Computed values

formula & space group & theory & average bond length from As to its 10 closest atoms [angstrom] \\
\hline
MgHfPt$_2$SbAs & Fdd2, No. 43 & r2SCAN meta-GGA & 2.936 \\